monoclinic BiSbTe3 (P2/m, no. 10), gadolinium at the bismuth position, alloy with ordered site occupancies / DD-RSH-CAM / shortest Gd–Te bond length, q = 0: 3.09 Å / displacement of Gd from the lattice site in charge state 0: 0.14 Å